Simulation summary

When monoclinic Cs₂SrPb₂Se₄ (C2/m, monoclinic) (biaxially strained by -0.5% in the (001) plane) is calculated with PBEsol, the lowest optical phonon at the zone centre (negative if imaginary) is 27.79 cm⁻¹. When orthorhombic Ge₂Sn₅Si (Cmm2, orthorhombic) (biaxially strained by -3% in the (001) plane) is calculated with PBEsol, the density of states within about 0.2 eV of the Fermi level is 0.116 states/eV per atom, the energy relative to the unstrained cell is 13.15 meV/atom and the mean in-plane stress, positive in tension is -2.432 GPa. When GeO2 (Fm-3m) is calculated with HSE06, the density is 6.587 g/cm³, the mean distance to the nearest neighbour is 2.046 Å, the lattice constant a is 4.725 Å and the shortest distance from Ge to another atom is 2.046 Å. Measurements on GeO2 (phase not stated) find a density of 4.228 g/cm³ (298 K). We ran HISS on orthorhombic TaNb₂Hg₆In₃ (Cmmm, orthorhombic) and found that its volume is 22 Å³/atom.